second transition state in the aqueous cleavage of the In-As bond of InCl2(H2O)-AsH2 (a cluster model of InAs) by acid hydrolysis with H3O⁺, 3 further explicit waters, etchant at 1 mol/L, hydrolysis; at this point: In-As breaks; ωB97M-V/SMD//B3LYP-D4 (remark: the vibrations don't confirm a saddle); In-As Wiberg bond order (bond to the leaving group): 0.06; intrinsic atomic orbital charge on the central In: 1.35 e; intrinsic atomic orbital charge on the leaving As: 0.12 e
intermediate in the aqueous cleavage of the In-As bond of InCl2(H2O)-AsH2 (a cluster model of InAs) by water, 3 further explicit waters, in pure water, hydrolysis; at this point: with the bond whole and no new group other than water on the metal; ωB97M-V/SMD//B3LYP-D4; In-As Wiberg bond order (bond to the leaving group): 0.49; intrinsic atomic orbital charge on the central In: 1.21 e; intrinsic atomic orbital charge on the leaving As: 0.29 e
intermediate 1 in the scission of the In-As bond of InAs (cluster model In(OH)2(H2O)-AsH2) by H2SO4 in an aqueous medium, 3 further explicit waters, etchant at 1 mol/L, its parts already together, a path on which the metal first binds the new group; at this point: with the bond whole and a new group other than water on the metal; ωB97M-V/SMD//B3LYP-D4; In-As Wiberg bond order (bond to the leaving group): 1.01; intrinsic atomic orbital charge on the central In: 1.28 e; intrinsic atomic orbital charge on the leaving As: -0.10 e
TS1 for In–As cleavage by H3PO4 in the InAs cluster model InCl2(H2O)-AsH2 in aqueous solution, 3 further explicit waters, etchant at 1 mol/L, a path on which the metal first binds the new group; at this point: In-O forms; ωB97M-V/SMD//B3LYP-D4; In-As Wiberg bond order (bond to the leaving group): 0.96; intrinsic atomic orbital charge on the central In: 1.01 e; intrinsic atomic orbital charge on the leaving As: -0.10 e; In-O Wiberg bond order (forming bond): 0.13